First-principles data

diffusion of the O vacancy along the Σ5 (210)[001] symmetric tilt grain boundary in rock-salt MgO, charge 0 / DFT-HSE06 (remark: not checked against measurements; not relaxed in its magnetic state) / diffusion barrier along [001] 2.95 eV / diffusion barrier along [1-20] 3.24 eV / excess migration barrier over bulk for the easiest direction -1.80 eV / migration barrier in the easiest direction minus the bulk's, plus the segregation energy -2.36 eV
Ir self-interstitial diffusion along the Σ5(310)[001] symmetric tilt grain boundary of CsCl-type IrAl / DFT-r2SCAN (remark: not checked against measurements; a path might leave an antisite behind; may depend on the cell's width) / diffusion barrier along [1-30] 4.69 eV / excess migration barrier over bulk for the easiest direction 1.64 eV / migration barrier in the easiest direction minus the bulk's, plus the segregation energy -6.14 eV
the Si vacancy on Si-terminated MnP-type NiSi(011), ideal cut, lowest-energy termination / DFT-r2SCAN (remark: this method missed its lab check on pure metals' adatoms; a lower path may exist) / activation energy for migration across [100] 1.48 eV / activation energy for diffusion perpendicular to [100] (formation + migration), stoichiometric crystal at 300 °C 2.07 eV
Cu (Fm-3m, no. 225), Al diffusion via vacancies, substitutional on the Cu site, paired with V_Cu / PBEsol on r2SCAN geometries (remark: not checked against measurements) / migration energy for three-dimensional diffusion 0.79 eV / highest saddle-point energy for solute jumps, relative to the most stable solute–vacancy pair 0.60 eV / vacancy–solute binding energy, positive for attraction 0.09 eV
diffusion of the Sc vacancy along the coincidence interface of Al3Sc(111) with N-terminated TiN(111), 1:4 coincidence cell, rotation angle 0°, TiN strained by -3.4% and -3.4% / DFT-r2SCAN (remark: this method missed its lab check; an idealized interface) / diffusion barrier along [10-1] 2.76 eV / diffusion barrier along [-12-1] 2.76 eV / excess migration barrier over bulk for the easiest direction -1.12 eV / migration barrier in the easiest direction minus the bulk's, plus the segregation energy -1.60 eV
wurtzite GaN, interstitial Ag (Ag$_{i}$) diffusion, path: the lowest for long-range travel within one plane, charge +1 / DFT-HSE06 (remark: not checked against measurements) / migration barrier E$_m$ 0.32 eV
TiB$_2$ (P6/mmm, no. 191), interstitial Si (Si$_{i}$) diffusion / optB86b-vdW on r2SCAN geometries (remark: not checked against measurements) / migration barrier within the (001) plane 3.03 eV / upper bound on the 3D migration barrier 3.31 eV / true interstitial energy above the ground-state configuration on a host lattice site 2.42 eV / direct interstitial hopping barrier (no intermediate substitutional configuration) 0.61 eV
4H-SiC, diffusion of the O$_{C}$-V$_{C}$ complex, path: the lowest for long-range travel within one plane, charge +2 / DFT-PBEsol (remark: not checked against measurements) / migration barrier E$_m$ 3.72 eV
the Al adatom on Al/Y-terminated C15 Al2Y(111), ideal cut, lowest-energy termination / DFT-PBEsol (remark: the same calculation in r2SCAN missed its lab check on pure metals' adatoms; this ideal face wouldn't be stable in equilibrium) / diffusion barrier E$_m$ 0.27 eV / diffusion activation energy Q = E$_f$ + E$_m$, stoichiometric crystal at 300 °C 1.37 eV
Ta2N (P-31m), Sn migration by the vacancy mechanism, on Ta's site, paired with a vacancy of Ta / DFT-r2SCAN (remark: not checked against measurements; activation energies built on it missed their lab check) / migration barrier within the (001) plane 4.18 eV / upper bound on the 3D migration barrier 4.62 eV / highest saddle-point energy for solute jumps, relative to the most stable solute–vacancy pair 1.14 eV
Nb adatom on Al/Nb-terminated D022 Al3Nb(112), unreconstructed surface / RPBE (remark: the same calculation in r2SCAN missed its lab check on pure metals' adatoms; its lowest form is Nb on Al's site plus Al adatom; a lower path may exist; uses lower magnetic states in which it wasn't relaxed) / diffusion barrier E$_m$ along [11-1] 1.37 eV / activation energy for diffusion along [11-1] (formation + migration), stoichiometric crystal at 300 °C 3.40 eV / diffusion barrier along [11-1] measured from the lowest-energy metastable state on the pathway 0.65 eV / activation energy for migration across [11-1] 1.38 eV / activation energy for diffusion perpendicular to [11-1] (formation + migration), stoichiometric crystal at 300 °C 3.41 eV / barrier height for diffusion across [11-1] (lowest metastable state on the path taken as zero) 0.56 eV
monoclinic HfO2 (P21/c), C migration by the vacancy mechanism, path: the lowest for long-range travel along one line, on O's site, paired with a vacancy of O, charge 0 / DFT-HSE06 (remark: not checked against measurements) / migration barrier E$_m$ 2.74 eV / pressure derivative of the migration barrier, dE_m/dP 10.2 Å^3 / ∂E$_m$/∂ε$_{biax}$ in the (001) plane, tensile strain positive 75 meV/% / dE_m/dε (uniaxial stress ∥ [100], tensile ε > 0) -210 meV/%
TiAl$_3$ (I4/mmm, no. 139), Pd diffusion via vacancies, substitutional on the Al site, paired with V_Al / optB86b-vdW on r2SCAN geometries (remark: not checked against measurements; activation energies built on it missed their lab check) / migration barrier within the (001) plane 1.32 eV / upper bound on the 3D migration barrier 1.48 eV / highest saddle-point energy for solute jumps, relative to the most stable solute–vacancy pair 1.32 eV
TiAlN$_2$ (I4$_1$/amd, no. 141), interstitial Cu (Cu$_{i}$) diffusion, ordered alloy / optB86b-vdW on r2SCAN geometries (remark: not checked against measurements) / migration energy for three-dimensional diffusion 0.95 eV / formation energy of the highest transition state for Cu migration, referenced to bulk Cu 8.54 eV
RuAl (Pm-3m, no. 221), Mn diffusion via vacancies, substitutional on the Ru site, paired with V_Ru / optB86b-vdW on r2SCAN geometries (remark: not checked against measurements; an upper bound; activation energies built on it missed their lab check) / migration energy for three-dimensional diffusion 2.20 eV / highest saddle-point energy for solute jumps, relative to the most stable solute–vacancy pair 2.16 eV
B4 ZnO, interstitial Sn (Sn$_{i}$) diffusion, path: the lowest for long-range travel within one plane, charge +2 / DFT-r2SCAN (remark: not checked against measurements) / migration barrier E$_m$ 0.95 eV
diffusion of the Al interstitial or interstitialcy along the Σ13 (510)[001] symmetric tilt grain boundary in diamond-cubic Si, defect charge state +1 / DD-PBE0 (remark: not checked against measurements; no finite-size charge correction) / diffusion barrier along [001] 1.49 eV / diffusion barrier along [1-50] 1.37 eV
CaSi$_2$ (R-3m, no. 166), substitutional Si on the Ca sublattice paired with a single Ca vacancy / RPBE (remark: the same calculation in r2SCAN missed its lab check on diffusion in compounds; a lower path may exist) / in-plane migration energy E$_m$ (⊥ c) 0.76 eV / activation enthalpy of diffusion perpendicular to c, ΔH$_f$ + ΔH$_m$, at stoichiometry and 300 °C 3.05 eV / activation energy for basal migration, measured from the lowest-lying metastable configuration on the path 0.75 eV
Mo3Si (Pm-3n), Si vacancy / DFT-r2SCAN (remark: this method missed its lab check on diffusion in compounds) / migration barrier E$_m$ 4.62 eV / activation energy for diffusion (formation + migration), stoichiometric crystal at 300 °C 7.64 eV / migration energy referenced to the lowest-energy metastable state on the migration path 3.76 eV
beta-Ga$_2$O$_3$ (C2/m, no. 12), diffusion of the Al$_{Ga}$-V$_{Ga}$ complex, path: the lowest for long-range travel along one line, charge -3 / DFT-r2SCAN (remark: depends on the cell's size; not checked against measurements) / migration barrier E$_m$ 2.27 eV
diffusion of the Al self-interstitial along the Σ3 (112)[1-10] symmetric tilt grain boundary in L12 Al3Sc / DFT-r2SCAN (remark: not checked against measurements) / diffusion barrier along [1-10] 0.60 eV / diffusion barrier along [11-1] 0.94 eV / excess migration barrier over bulk for the easiest direction 0.52 eV / migration barrier in the easiest direction minus the bulk's, plus the segregation energy -1.63 eV
the Rh vacancy on Rh/Si-terminated MnP-type RhSi(010), ideal cut / DFT-r2SCAN (remark: this method missed its lab check on pure metals' adatoms) / diffusion barrier E$_m$ along [100] 1.01 eV / activation energy for diffusion along [100] (formation + migration), stoichiometric crystal at 300 °C 1.81 eV
CoSi (P2$_1$3, no. 198), Si interstitial / DFT-r2SCAN (remark: this method missed its lab check on diffusion in compounds; its lowest form is Si on Co's site plus Co interstitial) / migration barrier E$_m$ 0.80 eV / activation energy for diffusion (formation + migration), stoichiometric crystal at 300 °C 7.23 eV / migration energy referenced to the lowest-energy metastable state on the migration path 0.21 eV / saddle-point energy relative to the unreconstructed defect 0.24 eV
CoSi$_2$ (Fm-3m, no. 225), Cu diffusion via vacancies, substitutional on the Co site, paired with V_Co / PBEsol on r2SCAN geometries (remark: not checked against measurements; an upper bound; activation energies built on it missed their lab check) / migration energy for three-dimensional diffusion 2.67 eV / highest saddle-point energy for solute jumps, relative to the most stable solute–vacancy pair 1.40 eV